Simulation summary

HISS run on cubic GaAs, complex of a Zn-for-Ga substitution and an As monovacancy, spin-polarized, total moment 1 μB at charge state -1 and 0 μB at charge state -2 (remark: one charge is never the lowest (negative U); one vibration describes it poorly; such values missed their lab check) finished: Huang–Rhys factor S for relaxation in charge state -1 from the geometry of charge state -2 = 55, accepting-mode phonon energy ħΩ for charge state -1, along the -1/-2 configuration coordinate = 11 meV, Huang–Rhys factor S for relaxation in charge state -2 from the geometry of charge state -1 = 41, accepting-mode phonon energy ħΩ for charge state -2, along the -1/-2 configuration coordinate = 14 meV, emission linewidth at 0 K for hole capture by the -2 charge state = 0.13 eV
HSE run on low quartz (SiO2), F interstitial, total magnetic moment 0 μB for q = +1 and 1 μB for q = 0, metastable configuration at q = +1 (remark: the same atoms are lower as another defect; one vibration describes it poorly; from an extrapolated curve; such values missed their lab check) finished: Huang–Rhys factor S for relaxation in charge state +1 from the geometry of charge state 0 = 99